Calculations on AlH(CH₃)₂ on the γ-TiAl(110) surface terminated by Al with rev-vdW-DF2 yield an Al–H bond length in the adsorbate of 1.90 angstrom.
With rev-vdW-DF2, we obtain for Al(CH3)2Cp adsorbed on Al/Co-terminated CoAl(110) (remark: some starts fell apart, so it may be short-lived) an Al–H bond length in the adsorbate of 1.95 angstrom, a C–H bond length in the adsorbate of 1.22 angstrom and a maximum C-C bond length within the adsorbate of 1.55 angstrom.
Calculations on AlH[MeC(NMe)2] on the Rh(111) surface (Me-amd: N,N'-dimethylacetamidinate) with rev-vdW-DF2 yield an Al–H bond length in the adsorbate of 1.99 angstrom.